Task: estimate the SevenNet-0 (machine-learned potential) result for Hf2Nb3N5 [I4/mmm].
Answer: frequency of the lowest Γ-point optical mode (negative values denote imaginary frequencies) -35.03 cm-1

Task: estimate the LDA result for ScBSb2 [#156] (remark: without LO-TO splitting).
Answer: highest optical phonon frequency at Γ 571 cm-1

Q: What does PET-OMAD-S (machine-learned potential) give for a sheet of GeBi2Te4 (+0.5% biaxial strain in its plane) (remark: without LO-TO splitting)?
A: The highest optical phonon frequency at Γ is 171 cm-1.

Task: estimate the LDA result for MoCo2Al [#225].
Answer: net spin moment 0.42 μB per atom

Q: What does PBE give for Ti3VSi4 [#6] (at p = 5 GPa)?
A: The cell volume per atom is 14.1 Å³ per atom.

Task: estimate the PBE+D3(BJ) result for WMoSe4 [P-6m2] (-2.25% uniaxial strain along [0001]).
Answer: unit-cell parameter a 3.285 Å, c 12.47 Å, density 8.489 g cm⁻³, nearest-neighbor distance averaged over all atoms 2.529 Å, shortest center-to-vertex distance in the Mo coordination polyhedron 2.525 Å and longest Mo–neighbour distance in the first coordination sphere 2.525 Å

Task: estimate the HSE06@PBE result for a sheet of GeSb2Se2Te2 (-1.5% uniaxial strain along a shortest lattice vector) (remark: doubtful).
Answer: VBM depth below vacuum 6.11 eV

Q: What does PBE+D3 give for wurtzite zinc telluride?
A: The frequency of the lowest Γ-point optical mode (negative values denote imaginary frequencies) is 38.80 cm-1.

Task: estimate the PBE result for SiGe [#160] (+1.6% (0001) biaxial strain).
Answer: frequency of the lowest Γ-point optical mode (negative values denote imaginary frequencies) 91.81 cm-1

Q: What does PBEsol give for HfTi3O8 [#10] (-1.5% (001) biaxial strain, out-of-plane dimension fixed)?
A: The harmonic mean of the directional hole effective masses is 2.306 mₑ and the average of the two in-plane principal stresses (tension taken as positive) is -8.425 GPa.

Task: estimate the r2SCAN result for AgMo3 [P4/mmm].
Answer: electronic DOS in a window of about ±0.2 eV centered on the Fermi energy 0.887 states/eV per atom

Task: estimate the PBE result for a sheet of Ga3TeSeS.
Answer: EA 3.65 eV